Computed values

Q: What does r2SCAN+U give for anatase TiO2 (I4_1/amd, no. 141)?
A: The magnetization M is 0.00 μB/atom.

Q: What does r2SCAN+rVV10 give for AgTe5 (Cmcm, no. 63)?
A: The magnetization M is 0.00 μB/atom.

Q: What does DFT-r2SCAN give for the (001) surface of HgTi2O5 (P-1)?
A: The E_surf is 0.26 J/m^2.

Q: What does r2SCAN+U give for CuBO3 (Pnma, no. 62)?
A: The ΔE_f is -1.49 eV per atom.

Q: What does DFT-r2SCAN give for Ni11O12 (P-3m1, no. 164)?
A: The atomic volume is 9.2 Å^3/atom.

Q: What does r2SCAN+DMFT at 600 K with a fixed double counting, paramagnetic, with an assumed rate for phonons give for Ga5ZnFe2 (P4_2/m, no. 84) (double counting: fixed, bands: r2scan, kelvin: 600) (remark: with mostly assumed scattering)?
A: The electrical resistivity at 600 K from dynamical mean-field theory is 288 micro-ohm cm.

Task: estimate the DFT-r2SCAN result for Cu5S2Cl3 (Cm).
Answer: ΔE_f -0.48 eV per atom

Task: estimate the DFT-r2SCAN result for BeSiB2As4 (I-4).
Answer: magnetization M 0.00 μB/atom

Q: What does DFT-r2SCAN give for a (100)-oriented surface of AgMgSb (I-4c2, no. 120) (remark: may be polar)?
A: The E_surf is 0.63 J/m^2.

Q: What does DFT-r2SCAN give for Si2B7P7 (R3m, no. 160)?
A: The bulk elastic modulus is 153 GPa.

Task: estimate the DFT-r2SCAN result for Hf4B2BiS (P-6m2, no. 187).
Answer: atomic volume 17.5 Å^3/atom

Q: What does DFT-r2SCAN give for Cs2ZnAlAs2Br (I-4m2)?
A: The magnetization M is 0.00 μB/atom.

Q: What does the Boltzmann equation for a metal (on r2SCAN's electron-phonon coupling, with PBEsol's spin-orbit correction) give for Ag2Pd2Lu (C2/m, no. 12) (spin-orbit: if heavy)?
A: The resistivity due to phonon scattering at 300 K, calculated with the r2SCAN functional and any correction for spin-orbit interaction is 10.45 micro-ohm cm, the phonon-limited resistivity along the most conductive direction at 300 K is 9.98 micro-ohm cm, the electrical resistivity anisotropy ratio (max/min) is 1.15, the conduction-electron mean free path at 300 K calculated with r2SCAN plus any correction for spin-orbit interaction is 12.9 nm, the Drude relaxation time at 300 K (r2SCAN, with any spin-orbit correction) is 17.1 fs and the ρ(300 K) for 8 nm × 8 nm wire (r2SCAN, SOC-corrected where applicable) is 22.3 micro-ohm cm.

Task: estimate the Meep, on r2SCAN with the gap of HSE06 result for NaSbN2 (R3m, no. 160).
Answer: extinction ratio of the wire-grid polariser at a wavelength of 193 nm 33.8 dB and transmittance of the wire-grid polariser at a wavelength of 193 nm 17 %

Q: What does rev-vdW-DF2 give for OF2 (Imm2, no. 44)?
A: The atomic volume is 15.8 Å^3/atom.

Q: What does DFT-r2SCAN give for Cs2Ba3O (Pmmn)?
A: The theoretical density is 2.62 g/cm³, the decomposition energy (negative if stable) is 90 meV atom⁻¹, the cohesion energy is 2.56 eV per atom and the N(E_F) is 1.04 per eV per atom.

In the lab, Cu2Se (fluorite, Fm-3m) shows a band gap of 1.2 eV (300 K, direct, uncertain).
Q: What does DFT-HSE06 give for Cu2Se (P2_1/c, no. 14)?
A: The calculated band-gap energy is 0.73 eV.

Task: estimate the DFT-HSE06 result for LiLuO2 (R-3m).
Answer: atomic volume 11.6 Å^3/atom

Task: estimate the PBEsol+U result for NbFePb2O6 (R3, no. 146).
Answer: high-frequency dielectric constant 7.78, min. optical phonon freq. (Γ point) 58 cm-1, max. Gamma-point phonon frequency (incl. LO/TO splitting) 775 cm-1 and mean infrared-active phonon frequency 74 cm-1

Task: estimate the r2SCAN with the gap of HSE06, with independent particles result for ZnTa2O6 (Pbcn).
Answer: max. principal RI (λ = 532 nm) 2.25

Q: What does Boltzmann equation in the hybrid HSE06, with Al's mass set to 69.7 give for CuAu-ordered GaAlN2 (P-4m2) (temperature: 300, mass of: Al, mass: 69.7)?
A: The relative coherence contribution to the lattice thermal conductivity at 300 K (BTE, HSE06, mass of one element modified) is 0.02 %, the Γ_4ph/Γ_total of heat-carrying modes (300 K, BTE, HSE06, modified mass for one element) is 5.7 %, the 50% heat accumulation mean free path Λ_50 at 300 K from the Boltzmann transport equation (HSE06, mass substitution on one element) is 238.3 nm, the lattice thermal conductivity along the a axis at 300 K from the Boltzmann transport equation using HSE06, with the mass of one element altered is 235.18 W m-1 K-1, the b-axis lattice thermal conductivity κ_lat at 300 K with mass substitution on one element (HSE06, phonon BTE) is 235.18 W m-1 K-1 and the c-axis κ_L at 300 K (HSE06, phonon BTE, one element's mass modified) is 221.45 W m-1 K-1.

Q: What does r2SCAN+U give for CoO2 (Pnnm, no. 58)?
A: The bulk elastic modulus is 247 GPa.

Task: estimate the r2SCAN+U result for MnTl3O4 (P6_3, no. 173).
Answer: atomic volume 20.9 Å^3/atom

Q: What does r2SCAN+U give for V2Ta2SrO11 (Cc, no. 9)?
A: The atomic volume is 14.8 Å^3/atom.